Q: What does vdW-DF give for an Al4Co2Ir(0001) slab [R-3m, rhombohedral] (12.9 Å slab)?
A: The surface energy is 1.70 J/m².